DFT results

With SOGGA, we obtain for a substitutional platinum impurity at the cobalt site (PtCo) in C15 TiCo₂ [Fd-3m, no. 227] (substitution level 1/16) a DOS near EF (about ±0.4 eV) of 1.393 states/eV per atom. With PBEsol, we obtain for a substitutional tantalum impurity at the zirconium site (TaZr) in Sc₃Zr₃MnAs₂ [P31m, no. 157] (substitution level 1/9) a DOS near EF (about ±0.4 eV) of 1.070 states/eV per atom. Calculations on Pt₂Pd [I4/mmm, no. 139] with LDA yield a DOS near EF (about ±0.4 eV) of 1.599 states/eV per atom. Calculations on Au substituting for Cu in Ba2Sr2Cu [P4/mmm] (25% Au) with r2SCAN yield a DOS near EF (about ±0.4 eV) of 1.036 states/eV per atom.